B2 ZrRu (Pm-3m), Pd substituting for Ru, 1 in 16 / DFT (PBEsol) / N(E) within ~0.4 eV of E_F 0.429 states/eV per atom
tetragonal MgZnO2 (110) (P4/mmm), film thickness 4.2 Å / HSE06@PBE / electron affinity (EA) 3.00 eV
orthorhombic Pt2GeSi (100) (Pmn2_1), film thickness 3.7 Å / DFT (PBE) / γ_surf 0.84 J/m²
tetragonal MoGeSi (110) (I4mm), film thickness 4.6 Å / DFT-LDA / N(E) within ~0.2 eV of E_F 0.750 states/eV per atom
SiS2 (P42/nmc) / PBE+D3(BJ) / conduction-band effective mass 0.38 m_0
LaAuAl3 (I4mm), In substituting for Al (4-fold site), 1 in 15 / DFT (PBEsol) / N(E) within ~0.4 eV of E_F 0.297 states/eV per atom
hexagonal YTeCl (11-20) (P6_3mc), film thickness 6.4 Å / r2SCAN meta-GGA / ionization potential (IP) 5.16 eV
IrGe, (001)-oriented film, ~9 Å thick / DFT-LDA / N(E) within ~0.2 eV of E_F 0.435 states/eV per atom